First-principles data

Within r²SCAN+rVV10 shifted to the HSE06 gap, rhombohedral GaYSe2 (space group R-3m) is found to have a refractive index perpendicular to the c axis at 589 nm of 3.24 and a refractive index along the c axis at 589 nm of 3.43.
Within r²SCAN shifted to the HSE06 gap, orthorhombic Nb2O14S3 (space group Pna2_1) is found to have a refractive index for 589 nm light polarised parallel to the a-axis of 1.79, a b-axis refractive index at 589 nm of 1.76 and a refractive index along the c axis at 589 nm of 1.85.
Within r²SCAN+rVV10 shifted to the HSE06 gap, monoclinic SnBaSiSe4 (space group P2_1/m) is found to have a refractive index at 589 nm at 25° to the c axis of 2.90, a b-axis refractive index at 589 nm of 2.93 and an index of refraction at 44° to the a-axis for a wavelength of 589 nm of 2.97.
monoclinic C7H15ClN2O (space group P2_1) was studied in r²SCAN+rVV10 shifted to the HSE06 gap, where its RI at 589 nm (almost normal to the bc plane) equals 1.57, its refractive index at 589 nm at 6° to the c axis equals 1.58 and its b-axis refractive index at 589 nm equals 1.63.